## cubic C in No. 227, manganese interstitial (Mn(i)), charge state +1, free-carrier scattering neglected, defect concentration 1 × 10²⁰ cm⁻³
HSE06 (partly with r2SCAN force constants) + T-matrix and Boltzmann transport results
remark: the same calculation in r2SCAN missed its lab check on dopants that give free carriers; from a small supercell, whose images affect the defect strongly
lattice thermal conductivity suppression (1 − κ_L/κ_L,0) at 300 K: 86 %
defect contribution to the thermal resistivity at 300 K: 2.4 m K/kW

## wurtzite AlN, hydrogen interstitial (H(i)), direction-averaged, q = -1, n_def = 1e20 cm⁻³, carrier-phonon scattering not included
PBEsol (partly with r2SCAN force constants) + T-matrix and Boltzmann transport results
remark: the same calculation in r2SCAN missed its lab check on dopants that give free carriers; the defect's scattering is probably a little low
lattice thermal conductivity suppression (1 − κ_L/κ_L,0) at 300 K: 23 %
defect contribution to the thermal resistivity at 300 K: 0.98 m K/kW

## rutile SnO2 in P42/mnm, H on O's site, charge +1, no free-carrier scattering, 1e20 defects/cm³, averaged over directions
PBEsol (partly with r2SCAN force constants) + T-matrix and Boltzmann transport results
remark: the same calculation in r2SCAN missed its lab check on dopants that give free carriers; the defect's scattering is probably a little low; rough, as a distortion around the defect is nearly unstable
lattice thermal conductivity suppression (1 − κ_L/κ_L,0) at 300 K: 31 %
defect contribution to the thermal resistivity at 300 K: 12 m K/kW

## diamond cubic Si in Fd-3m, Zn on Si's site, charge -2, no free-carrier scattering, 1e20 defects/cm³
PBEsol (partly with r2SCAN force constants) + T-matrix and Boltzmann transport results
remark: the same calculation in r2SCAN missed its lab check on dopants that give free carriers
lattice thermal conductivity suppression (1 − κ_L/κ_L,0) at 300 K: 43 %
defect contribution to the thermal resistivity at 300 K: 5.7 m K/kW

## β-SiC, carbon-site calcium (CaC), 1E20 defects/cm3, defect charge +3 e, 1 unpaired e⁻, Ca relaxed away from the ideal site, free-carrier scattering not included
HSE06 (partly with r2SCAN force constants) + T-matrix and Boltzmann transport results
remark: the same calculation in r2SCAN missed its lab check on dopants that give free carriers; the defect's scattering is probably a little low; leaves out scattering by the defect's spin or reorientation; may not be converged in the phonon mesh; from a small supercell, whose images affect the defect strongly
lattice thermal conductivity suppression (1 − κ_L/κ_L,0) at 300 K: 70 %
defect contribution to the thermal resistivity at 300 K: 4.3 m K/kW

## zincblende GaAs, magnesium interstitial (Mg(i)), charge state +2, free-carrier scattering neglected, defect concentration 1 × 10²⁰ cm⁻³
r2SCAN + T-matrix and Boltzmann transport results
remark: this method missed its lab check on dopants that give free carriers; the defect's scattering is probably a little low
lattice thermal conductivity suppression (1 − κ_L/κ_L,0) at 300 K: 29 %
defect contribution to the thermal resistivity at 300 K: 9.7 m K/kW

## α-Al2O3, aluminum-site strontium (SrAl), charge state -1, off-center Sr, free-carrier scattering neglected, defect concentration 1×10²⁰ cm⁻³, directionally averaged
HSE06 (partly with r2SCAN force constants) + T-matrix and Boltzmann transport results
remark: the same calculation in r2SCAN missed its lab check on dopants that give free carriers; the defect's scattering is probably a little low
lattice thermal conductivity suppression (1 − κ_L/κ_L,0) at 300 K: 29 %
defect contribution to the thermal resistivity at 300 K: 11 m K/kW

## cubic BAs in F-43m, N on As's site, charge -1, 1 unpaired electron, N relaxed off the site, no free-carrier scattering, 1e20 defects/cm³
PBEsol (partly with r2SCAN force constants) + T-matrix and Boltzmann transport results
remark: the same calculation in r2SCAN missed its lab check on dopants that give free carriers; leaves out scattering by the defect's spin or reorientation; from a small supercell, whose images affect the defect strongly
lattice thermal conductivity suppression (1 − κ_L/κ_L,0) at 300 K: 89 %
defect contribution to the thermal resistivity at 300 K: 6.4 m K/kW

## cubic InP in No. 216, indium-site scandium (ScIn), 1 × 10²⁰ neutral defects per cubic centimeter
r2SCAN + T-matrix and Boltzmann transport results
remark: this method missed its lab check
lattice thermal conductivity suppression (1 − κ_L/κ_L,0) at 300 K: 57 %
defect contribution to the thermal resistivity at 300 K: 20 m K/kW

## zincblende AlP in No. 216, phosphorus-site chlorine (ClP), charge state +2, free-carrier scattering neglected, defect concentration 1 × 10²⁰ cm⁻³
r2SCAN + T-matrix and Boltzmann transport results
remark: this method missed its lab check on dopants that give free carriers; the defect's scattering is probably a little low
lattice thermal conductivity suppression (1 − κ_L/κ_L,0) at 300 K: 51 %
defect contribution to the thermal resistivity at 300 K: 10 m K/kW

## wurtzite GaN in No. 186, nitrogen-site sulfur (SN), direction-averaged, q = +1, n_def = 1e20 cm⁻³, carrier-phonon scattering not included
r2SCAN + T-matrix and Boltzmann transport results
remark: this method missed its lab check on dopants that give free carriers; the defect's scattering is probably a little low
lattice thermal conductivity suppression (1 − κ_L/κ_L,0) at 300 K: 33 %
defect contribution to the thermal resistivity at 300 K: 2.0 m K/kW

## diamond-cubic Ge, substitutional arsenic dopant (AsGe), charge state +1, free-carrier scattering neglected, defect concentration 1 × 10²⁰ cm⁻³
r2SCAN + T-matrix and Boltzmann transport results
remark: this method missed its lab check on dopants that give free carriers
lattice thermal conductivity suppression (1 − κ_L/κ_L,0) at 300 K: 4.2 %
defect contribution to the thermal resistivity at 300 K: 0.72 m K/kW

## cubic BN, fluorine interstitial (F(i)), charge state -1, free-carrier scattering neglected, defect concentration 1 × 10²⁰ cm⁻³
r2SCAN + T-matrix and Boltzmann transport results
remark: this method missed its lab check on dopants that give free carriers; the defect's scattering is probably a little low
lattice thermal conductivity suppression (1 − κ_L/κ_L,0) at 300 K: 58 %
defect contribution to the thermal resistivity at 300 K: 1.7 m K/kW

## corundum-type Ga2O3, gallium-site aluminum (AlGa), uncharged defects at 1E20/cm3, mean over crystal directions
r2SCAN + T-matrix and Boltzmann transport results
remark: this method missed its lab check
lattice thermal conductivity suppression (1 − κ_L/κ_L,0) at 300 K: 2.8 %
defect contribution to the thermal resistivity at 300 K: 1.7 m K/kW

## cubic magnesium oxide MgO in No. 225, magnesium-site yttrium (YMg), charge state +1, free-carrier scattering neglected, defect concentration 1 × 10²⁰ cm⁻³
r2SCAN + T-matrix and Boltzmann transport results
remark: this method missed its lab check on dopants that give free carriers; the defect's scattering is probably a little low
lattice thermal conductivity suppression (1 − κ_L/κ_L,0) at 300 K: 26 %
defect contribution to the thermal resistivity at 300 K: 6.6 m K/kW

## zincblende GeSi in No. 216, silicon-site gold (AuSi), ordered approximant, net defect charge -1 e, 1×10²⁶ defects/m³, e-ph scattering omitted
r2SCAN + T-matrix and Boltzmann transport results
remark: this method missed its lab check on dopants that give free carriers; rough, as its electronic state depends on the k-points; the real, disordered material conducts heat much less well; sensitive to a small gap between the defect's levels
lattice thermal conductivity suppression (1 − κ_L/κ_L,0) at 300 K: 79 %
defect contribution to the thermal resistivity at 300 K: 30 m K/kW